{"compound": "InGaZnO4", "space_group": "P2/m", "system": "Ga on Zn's site next to a vacancy of In, Ga and Zn ordered in rows, charge -1, spin 1/2, on the In site with 6 O at a mean 2.19 Å, about Cs symmetry, nucleus: In with 6 O at 2.15 to 2.21 Å, 3.83 Å from the atom with the most spin", "method": "PBEsol on HSE06 geometries", "NQCC of ¹¹⁵In [MHz]": 143, "local spin population from Voronoi analysis [electrons]": 0.000}
{"compound": "c-In2O3", "system": "magnesium-for-indium substitution, charge 0, spin 1/2, on the In site with 6 O at a mean 2.19 Å, about C2 symmetry, nucleus: In with 5 O at 2.12 to 2.21 Å, 2.51 Å from the atom with the most spin, mean of 2 alike", "method": "DD-PBE0 on HSE06 geometries", "remark": "a lower, rearranged state exists", "NQCC of ¹¹⁵In [MHz]": -116, "local spin population from Voronoi analysis [electrons]": -0.001}